Calculated properties

Crystal	Space group	System	Theory	Calculated smallest valence-to-conduction band gap at the same k-point [eV]
Ruddlesden–Popper Sr3Ti2O7	I4/mmm, no. 139	-0.8% biaxial strain in the (001) plane	hybrid DFT (HSE06)	3.745
monoclinic B1 Ga1 In2 P4	Pm, no. 6	-	evGW0@r2SCAN	1.241
tetragonal Ba1 F1 Sc1 Si1	P4/nmm, no. 129	-	BLYP	0.561
orthorhombic Cs1 H1 O1	Cmc21, no. 36	on the lattice of FrHO	MVS	4.707